Calculated properties

| Crystal | Space group | System | Method | Remark | Energy of the first plasmon for the polarisation of highest conductivity or averaged over polarisations [eV] |
|---|---|---|---|---|---|
| La4Zn2O | Fd-3m | - | r²SCAN, for the best-conducting or the mean polarisation | - | 11.77 |
| ScAlGe | Cmcm | - | r²SCAN, for the best-conducting or the mean polarisation | above a zero of ε1 at 0.75 eV that is too damped to count | 16.17 |
| Mg5Pd2In4 | Pbam | - | r²SCAN, for the best-conducting or the mean polarisation | - | 10.78 |
| Y4HgTe3 | R-3m | - | r²SCAN+rVV10, for the best-conducting or the mean polarisation | above a zero of ε1 at 2.25 eV that is too damped to count | 15.46 |
| SrCa2Zn4 | Immm | - | r²SCAN, for the best-conducting or the mean polarisation | above a zero of ε1 at 3.47 eV that is too damped to count | 10.37 |
| Sr2Zn3Ge | Pmm2 | wavelength: 1000, thickness: 10 | r²SCAN, for the best-conducting or the mean polarisation | above a zero of ε1 at 0.97 eV that is too damped to count | 2.76 |
| Fe3GaGe2 | P6/mmm | wavelength: 413, thickness: 10 | r²SCAN, for the best-conducting or the mean polarisation | above a zero of ε1 at 0.36 eV that is too damped to count | 18.03 |
| La6FeSn2 | Fm-3m | - | r²SCAN, for the best-conducting or the mean polarisation | above a zero of ε1 at 0.60 eV that is too damped to count | 9.62 |
| HfWSi | Pnma | - | r²SCAN, for the best-conducting or the mean polarisation | above a zero of ε1 at 1.46 eV that is too damped to count | 20.88 |
| Sc2O | I41/amd | - | r²SCAN, for the best-conducting or the mean polarisation | above a zero of ε1 at 1.80 eV that is too damped to count | 7.48 |
| Na2PdP | Cmcm | wavelength: 633, thickness: 10 | PBEsol, for the best-conducting or the mean polarisation | above a zero of ε1 at 1.30 eV that is too damped to count | 5.06 |
| Y6C3Te2 | C2/m | wavelength: 1550, thickness: 10 | r²SCAN, for the best-conducting or the mean polarisation | above a zero of ε1 at 0.94 eV that is too damped to count | 15.54 |
| CuSn2Sb3 | R3m | - | r²SCAN+rVV10, for the best-conducting or the mean polarisation | - | 15.07 |
| La4Mg3Al | R-3m | - | r²SCAN, for the best-conducting or the mean polarisation | above a zero of ε1 at 0.65 eV that is too damped to count | 5.00 |
| rock-salt LaTe | Fm-3m | - | r²SCAN, for the best-conducting or the mean polarisation | above a zero of ε1 at 2.20 eV that is too damped to count | 10.17 |
| Ni6AlSi | P4/mmm | - | r²SCAN, for the best-conducting or the mean polarisation | above a zero of ε1 at 0.33 eV that is too damped to count | 19.71 |